{"formula": "amorphous InGaZnO4", "case": "O atom (bonded to 1 In, 2 Ga and 1 Zn; 3.88 Å from the defect) at interstitial H (charge +1; as a hydroxyl; nearest metals Ga at 2.5 Å, In at 2.7 Å, In at 2.8 Å, Ga at 3.1 Å and In at 3.1 Å)", "xc": "r²SCAN", "remark": "such values missed their lab check; a learned potential made the glass", "C_Q(¹⁷O) [MHz]": 3.99, "quadrupolar asymmetry": 0.80}